Computed values

low-density amorphous InGaZnO4 (5.53 g/cm³), Ga atom (bonded to 4 O; 1.96 Å from the defect) at an O vacancy (charge +2; the missing O was bonded to 2 In, 1 Ga and 1 Zn; nearest metals Ga at 2.0 Å, Zn at 2.0 Å, In at 2.2 Å, In at 2.7 Å and In at 2.8 Å)
functional: DFT-r2SCAN
remark: such values missed their lab check; a learned potential made the glass
⁷¹Ga quadrupole coupling constant (C_Q): 5.5 MHz
quadrupolar asymmetry: 0.28